1. hexagonal-diamond germanium, Co_Ge, 1 out of 48: HSE06 calculated occupied-unoccupied gap 0.000 eV
2. cesium iridium sulfide (CsIrS2) [P63/mmc, no. 194], (11-20)-oriented surface, 9.4 Å thin film: r2SCAN+D3(BJ) surface energy γ 0.86 J m⁻²
3. RuPt14Pd intermetallic [P4/mmm, no. 123], neutral Vac_Pt (site 5 of 5), calculated in a cell of 32 atoms: r²SCAN N(E) within ~0.4 eV of EF 1.359 states/eV per atom
4. Cd2SeTe [Pm], neutral Cu interstitial, 24-atom cell: r²SCAN calculated max. energy gap near EF 0.501 eV, calculated occupied-unoccupied gap 0.000 eV
5. PdCu2 [I4/mmm]: HSEsol N(E) within ~0.4 eV of EF 0.176 states/eV per atom
6. Co3PtPd2 intermetallic [C2/m, no. 12], (1 0 0)-oriented surface, 21.9 Å thin film: PBEsol N(E) within ~0.2 eV of EF 1.099 states/eV per atom, spin polarization near EF -68.90 %, maximum site-projected spin moment 1.992 μ_B
7. (10-10)-oriented Zn6S5Se surface [P31m, no. 157], 5.7 Å thin film: PBEsol EA 3.43 eV
8. calcium nickel arsenide (Ca2Ni3As4) [P4mm, no. 99]: SCAN+rVV10 N(E) within ~0.4 eV of EF 0.516 states/eV per atom
9. barium scandium copper selenide (BaScCuSe3) [P21/m, no. 11]: HSE06 atomic volume 25.1 Å³/atom
10. Ga2SeS [P2/m], sheet, 2 layers: rVV10 orientationally averaged effective hole mass (harmonic average) 2.177 m_0
11. YSc2PtGa3Ge2 [Amm2, no. 38]: optB88-vdW N(E) within ~0.2 eV of EF 0.470 states/eV per atom
12. Ba2OsHO6 [Cm, no. 8]: PBEsol (remark: not the ground state; doubtful: the moment doesn't fit the electron count, so bands are partly filled on this k-mesh) calculated max. energy gap near EF 1.218 eV, calculated occupied-unoccupied gap 0.000 eV
13. BaRh2In5 [Immm]: PET-OMAD-S (machine-learned potential) bulk modulus K 60 GPa
14. InSeO3F [P21/m], H substituting for O (2-fold site), 1 in 12: PBEsol substitution energy 3.58 eV
15. tantalum tungsten carbide (Ta3W2C5) [Immm, no. 71], (0 0 1)-oriented surface, 15.5 Å thin film: r2SCAN+SOC (remark: doubtful: it includes the strain energy of another functional's geometry) surface energy γ 2.51 J m⁻²
16. Ni4Au2Sn7 intermetallic [C2/m, no. 12], (0 0 1)-oriented surface, 8.2 Å thin film: r²SCAN surface energy γ 1.03 J m⁻²